- diffusion of F along the Σ9 (114)[1-10] symmetric tilt grain boundary of fcc Rh: RPBE (remark: the same calculation in r2SCAN missed its lab check) segregation energy from the energetically most favorable site in bulk rhodium (negative if exothermic) -0.77 eV
- Ga diffusion along the Rh(111)/Ti-terminated TiN(111) coincidence interface, matched at 16:13 surface cells, rotated by 13.9°, TiN strained by -0.4% and -0.4%: PBEsol (remark: the same calculation in r2SCAN missed its lab check; an idealized interface; metastable, as the host can rebuild around the defect) segregation energy from the energetically most favorable site in bulk rhodium (negative if exothermic) -0.11 eV